N on O's site with added H near the interface of amorphous Al2O3 on amorphous InGaZnO4, 6.5 Å into the amorphous InGaZnO4 from interface 1; DFT-HSE06 (remark: one site in one model; the passivant doesn't stay bonded at the defect; includes a wider rearrangement of the stack; not checked against measurements); energy to release H to an interstitial site 4.7 Å into amorphous InGaZnO4, Fermi level at the CBM of amorphous InGaZnO4: -0.03 eV